At the PBEsol level, rhombohedral Pd4Mg4LiGeSb3 in R3m shows a B0 of 88 GPa.

According to r2SCAN+U, monoclinic Ni3Cd2O8 in C2/m has a B0 of 163 GPa.